Simulation summary

a free-standing (001) film of 6 cation layers cut from antipolar orthorhombic (Pbca) HfO2, indexed on a 10.0 × 5.2 × 5.0 Å cell, bare, doped with 1 La for Hf and 1 interstitial H per 52 Å² cell, dopants in the middle layers by r²SCAN+rVV10 (remark: not checked against measurements) → mean change on doping in the bond vectors of cation layer 1 (counted from the surface, mean of both faces) 0.17 Å, mean change on doping in the bond vectors of cation layer 2 (counted from the surface, mean of both faces) 0.15 Å, mean change on doping in the bond vectors of cation layer 3 (counted from the surface, mean of both faces) 0.11 Å
freestanding (-111)-oriented monoclinic ZrO$_{2}$ (P21/c) thin film with a thickness of 6 cation layers, bare, doped with 1 La for Zr and 1 interstitial H per 44 Å² cell, dopants in the middle layers by r²SCAN+rVV10 (remark: not checked against measurements) → mean change on doping in the bond vectors of cation layer 1 (counted from the surface, mean of both faces) 0.03 Å, mean change on doping in the bond vectors of cation layer 2 (counted from the surface, mean of both faces) 0.05 Å, mean change on doping in the bond vectors of cation layer 3 (counted from the surface, mean of both faces) 0.20 Å
free-standing wz-AlN(0001) (bulk space group P6_3mc, thickness of 7 cation layers), 2×2 surface cell, positive face with 3 OH⁻ added, negative face with 3 H⁺ added, 1 Sc replacing Al per 33 Å² cell, located in the positive face's outermost cation layer by r²SCAN+rVV10 (remark: not checked against measurements; includes a lasting rearrangement of the host) → mean change on doping in the bond vectors of cation layer 1 (counted from the polarization's positive face) 0.62 Å, mean change on doping in the bond vectors of cation layer 2 (counted from the polarization's positive face) 0.14 Å, mean change on doping in the bond vectors of cation layer 3 (counted from the polarization's positive face) 0.04 Å, mean change on doping in the bond vectors of cation layer 4 (counted from the polarization's positive face) 0.01 Å, mean change on doping in the bond vectors of cation layer 5 (counted from the polarization's positive face) 0.00 Å, mean change on doping in the bond vectors of cation layer 6 (counted from the polarization's positive face) 0.00 Å